calcite-type GaBO₃, Ge(Ga), on 1 of 8 sublattice sites / MACE-MPA-0 (machine-learned potential) / substitution energy 1.25 eV
ThNiIn(101̄0) surface in P6̄2m, hexagonal, 12.5 Å slab / PET-OMat-S (machine-learned potential) / γ_surf 1.24 J/m2
SnGe in P63mc / r2SCAN / lattice parameter a 4.319 angstrom / unit-cell edge length c 7.122 angstrom
rock-salt HfC(001) surface in Fm3̄m, cubic, 11.6 Å slab / r2SCAN+SOC / γ_surf 1.88 J/m2; vs lab value: HfC (phase not stated): mean surface energy = 2.13 J/m² (1723 K, multiphase equilibrium)
Cu₂Sb, film with its surfaces parallel to the (100) planes, around 8 angstroms thick, outermost copper swapped out for manganese / LDA / magnetic moment per atom 1.22 μ_B/atom
TiO₂-II(100) surface in Pbcn, orthorhombic, 9.1 Å slab / Buckingham (force field) / γ_surf 2.42 J/m2; vs lab value: TiO2 (rutile, P42/mnm): mean surface energy = 2.2 J/m² (calorimetry)
HfGeSn₂O₈ in Immm, orthorhombic / PBEsol / average electron effective mass 0.24 m₀
NbMoTe₄ in P6̄m2, hexagonal, Hᵢ[0], 24-atom supercell / optB88-vdW / DOS within ~0.4 eV of E_F 0.343 states/eV per atom
SiTiN2 in R-3m / LDA (remark: doubtful: it includes the strain energy of another functional's geometry) / ΔE_f -1.37 eV atom⁻¹
hieratite (K₂SiF₆), (110)-oriented surface, 11.5 Å slab / PET-OMat-S (machine-learned potential) / γ_surf 0.18 J/m2
ordered Cu₂MnSi₀.₅Ge₀.₅S₄ in Pm, monoclinic / PBE / ΔE_f -0.46 eV atom⁻¹
TlIn₂I₃, ultrathin sheet / PBEsol (remark: doubtful: it includes the strain energy of another functional's geometry) / mixing energy relative to isostructural InI and TlI sheets 0.602 meV atom⁻¹